According to EAM (force field), Au2Ag5 (space group C2/m) has a Hill shear modulus of 33.15 GPa, a VRH Young's modulus of 90.47 GPa, a polycrystalline Poisson's ratio ν (Hill average) of 0.365, a polycrystalline P-wave velocity of 3.443 km/s, a shear sound speed (polycrystalline) of 1.589 km/s and a θ_D from elastic constants of 207.8 K.
According to r2SCAN, AgCu5 (space group P4/mmm) (-1.5% uniaxial strain along [110]) (remark: doubtful: the k-mesh, or the interpolation on it, may be too coarse) has an a of 2.640 Å, a lattice parameter c of 10.72 Å, a shortest Cu–neighbor distance in the first coordination shell of 2.500 Å and a mean ε_trans of 0.737 %.
According to GFN1-xTB (tight binding), ordered PbSe0.5S0.25Te0.25 (space group Cm) (under uniaxial strain of +2% in the [001] direction, other dimensions fixed) has an E(ε) − E(0) of 4.395 meV per atom and a stress along the uniaxial loading direction (positive for tension) of 1.651 GPa.
At the PET-OMAD-S (machine-learned potential) level, LaPt3Ga4 (space group P4/mmm) shows a Hill shear modulus of 13.18 GPa, a VRH Young's modulus of 38.13 GPa, a single-crystal elastic constant C11 of 135.4 GPa, a single-crystal elastic constant C12 of 103.0 GPa, a single-crystal elastic constant C13 of 110.5 GPa and a single-crystal elastic constant C33 of 138.5 GPa.
According to LDA, InGa3P2As2 (space group P3m1) (at 4 GPa) (remark: without LO-TO splitting) has a top zone-centre optical mode of 393 1/cm.
According to PBEsol, TaAuPtNi (space group I-4m2) has a ρ(300 K) of 44.5 uOhm cm.
According to PBEsol, GaAl3BAs5 (space group R3m) (-1.5% biaxial strain parallel to (0001)) has a softest optical mode frequency at q = 0 (negative if unstable) of 45.11 1/cm.
According to PBEsol, KNa2BiBr6 (space group R3) has a bulk modulus B_0 of 15 GPa.
According to HSE06, AgInC4N4 (space group P-43m) (3 GPa) has a computed E_g (direct) of 5.661 eV.
According to r²SCAN+D3(BJ)-ATM, AlB4N5 (space group I-4m2) has a heat of formation of -1.21 eV/atom.
According to LDA, Mg5TiAl2 (space group C222) has a heat of formation of 0.03 eV/atom.
According to HSE06, ordered Hg0.25Zn0.75Se (space group P-43m) has a computed electronic band gap of 1.57 eV.
At the PBEsol level, MoRu2Ni (space group P-6m2) shows a bulk modulus B_0 of 285 GPa.
At the HSE06 level, TiNbSiGe (space group Pmm2) (remark: doubtful) shows a computed electronic band gap of 0.00 eV.
At the r²SCAN+SOC level, ordered In0.5Ga0.5Pd (space group Cmcm) shows a computed electronic band gap of 0.00 eV.
At the HSE06 level, ScRhNiLi (space group F-43m) shows a softest optical mode frequency at q = 0 (negative if unstable) of 155.4 1/cm.